We ran DFT-LDA on Sc5CuSe5S3 [Cm] (remark: doubtful: it includes the strain energy of another functional's geometry) and found that its formation enthalpy is -1.68 eV per atom.

We ran SG4 on AlAu₂Ca [R3̄m, rhombohedral] (remark: doubtful: it includes the strain energy of another functional's geometry) and found that its formation enthalpy is -0.58 eV per atom.

When KMgSbBr4Cl2 [C2] is calculated with r2SCAN meta-GGA, the formation enthalpy is -1.52 eV per atom.

When TiV2Se6 [C2/m] is calculated with HSE06+D3(BJ) (remark: doubtful: it includes the strain energy of another functional's geometry), the formation enthalpy is -0.94 eV per atom.